Calculations on SiH3Cl adsorbed on dried amorphous SiO2, with strained, exposed Si and 1.4 free OH per nm² (1.45 nm² cell) with transition-state theory on rev-vdW-DF2//r²SCAN+rVV10 (remark: not checked against measurements; one patch of a glass that a learned potential made; the slab has a lower form) yield an Arrhenius activation energy for molecular desorption (250 °C) of 0.31 eV, a log10 of the molecular desorption rate constant in s⁻¹ at 150 °C of 12.0 and a log10 of the molecular desorption rate constant in s⁻¹ at 250 °C of 12.8.

With transition-state theory on r²SCAN+rVV10, we obtain for SiH4 adsorbed on non-crystalline Si3N4 with 4.3 surface NH2 and 4.3 surface NH per square nanometer (1.16 nm² cell) (remark: not checked against measurements; one patch of a glass that a learned potential made; the slab has a lower form) an Arrhenius activation energy for molecular desorption (250 °C) of 0.26 eV, a log10 of the prefactor of molecular desorption in s⁻¹ at 250 °C of 14.7, a log10 of the molecular desorption rate constant in s⁻¹ at 150 °C of 11.6, a log10 of the molecular desorption rate constant in s⁻¹ at 250 °C of 12.2, a log10 of the molecular desorption rate constant in s⁻¹ at 350 °C of 12.6 and a log10 of the molecular desorption rate constant in s⁻¹ at 450 °C of 12.8.

Calculations on MoOF4 adsorbed on a full inhibitor layer of aniline (bound by aniline → C6H6N* + ½ H2; 4.5 per nm²) on bare TiN(100) surface (1.78 nm² cell) with transition-state theory on r²SCAN+rVV10 (remark: not checked against measurements; the adsorbed precursor is ionized, so this holds only at about one per cell; with estimated vibrations) yield an Arrhenius activation energy for molecular desorption (400 °C) of 0.74 eV, a log10 of the prefactor of molecular desorption in s⁻¹ at 400 °C of 15.9, a log10 of the molecular desorption rate constant in s⁻¹ at 250 °C of 8.8, a log10 of the molecular desorption rate constant in s⁻¹ at 400 °C of 10.4 and a log10 of the molecular desorption rate constant in s⁻¹ at 550 °C of 11.4.

Calculations on phenylphosphonic acid adsorbed on OH-terminated amorphous Al2O3 (7.2 OH nm⁻²) (1.11 nm² cell) with transition-state theory on optB88-vdW//r²SCAN+rVV10 (remark: not checked against measurements; includes a surface proton's move; one patch of a glass that a learned potential made; the slab has a lower form) yield an Arrhenius activation energy for molecular desorption (250 °C) of 2.43 eV, a log10 of the molecular desorption rate constant in s⁻¹ at 150 °C of -8.4, a log10 of the molecular desorption rate constant in s⁻¹ at 250 °C of -2.9, a log10 of the molecular desorption rate constant in s⁻¹ at 350 °C of 0.9 and a log10 of the molecular desorption rate constant in s⁻¹ at 450 °C of 3.6.

Calculations on (cyclopentadienyl)tris(dimethylamido)hafnium adsorbed on a full inhibitor layer of butyltrihydroxysilane (bound by Si(nBu)(OH)3 + OH* → SiC4H11O3* + H2O; 4.2 per nm²) on OH-terminated amorphous HfO2 (6.7 OH nm⁻²) (1.19 nm² cell) with transition-state theory on HSE06-D3(BJ)//r²SCAN+rVV10 (remark: not checked against measurements; one patch of a glass that a learned potential made; the reference layer relaxed to a lower form; with estimated vibrations) yield an Arrhenius activation energy for molecular desorption (250 °C) of 0.65 eV, a log10 of the molecular desorption rate constant in s⁻¹ at 150 °C of 11.3 and a log10 of the molecular desorption rate constant in s⁻¹ at 250 °C of 12.8.

With transition-state theory on rev-vdW-DF2//r²SCAN+rVV10, we obtain for trichloro(cyclopentadienyl)hafnium adsorbed on a full inhibitor layer of bis(dimethylamino)dimethylsilane (bound by SiMe2(NMe2)2 → SiC4H12N* + C2H6N*; 1.3 per nm²), less one molecule per cell, on clean W(110) (1.48 nm² cell) (remark: not checked against measurements; the inhibitors move aside, over an unknown barrier; with estimated vibrations) an Arrhenius activation energy for molecular desorption (250 °C) of 1.91 eV, a log10 of the molecular desorption rate constant in s⁻¹ at 150 °C of -4.1, a log10 of the molecular desorption rate constant in s⁻¹ at 250 °C of 0.3 and a log10 of the molecular desorption rate constant in s⁻¹ at 350 °C of 3.2.

Calculations on bis(ethylcyclopentadienyl)ruthenium adsorbed on a full inhibitor layer of CF3COOH (bound by CF3COOH → C2O2F3* + ½ H2; 6.1 per nm²), less one molecule per cell, on clean Cu(111) (1.48 nm² cell) with transition-state theory on r²SCAN+rVV10 (remark: not checked against measurements; the adsorbed precursor is ionized, so this holds only at about one per cell; with estimated vibrations) yield an Arrhenius activation energy for molecular desorption (250 °C) of 1.00 eV, a log10 of the prefactor of molecular desorption in s⁻¹ at 250 °C of 18.2, a log10 of the molecular desorption rate constant in s⁻¹ at 150 °C of 6.4, a log10 of the molecular desorption rate constant in s⁻¹ at 250 °C of 8.6 and a log10 of the molecular desorption rate constant in s⁻¹ at 350 °C of 10.2.

Calculations on RuO4 adsorbed on a full inhibitor layer of iodoethane (bound by EtI → C2H4* + I* + ½ H2; 2.5 per nm²) on clean Ru(0001) (1.57 nm² cell) with transition-state theory on rev-vdW-DF2//r²SCAN+rVV10 (remark: not checked against measurements; its electronic state is in doubt; the inhibitors move aside, over an unknown barrier; with estimated vibrations) yield an Arrhenius activation energy for molecular desorption (250 °C) of 2.92 eV, a log10 of the molecular desorption rate constant in s⁻¹ at 150 °C of -17.1, a log10 of the molecular desorption rate constant in s⁻¹ at 250 °C of -10.4 and a log10 of the molecular desorption rate constant in s⁻¹ at 350 °C of -5.9.

Calculations on bis(ethylcyclopentadienyl)ruthenium adsorbed on a full inhibitor layer of ethanol (bound by EtOH → C2H5O* + ½ H2; 5.9 per nm²), less one molecule per cell, on clean Mo(110) (1.54 nm² cell) with transition-state theory on r²SCAN+rVV10 (remark: not checked against measurements; the reference layer relaxed to a lower form; with estimated vibrations) yield an Arrhenius activation energy for molecular desorption (250 °C) of 0.62 eV, a log10 of the prefactor of molecular desorption in s⁻¹ at 250 °C of 18.2, a log10 of the molecular desorption rate constant in s⁻¹ at 150 °C of 10.9 and a log10 of the molecular desorption rate constant in s⁻¹ at 250 °C of 12.3.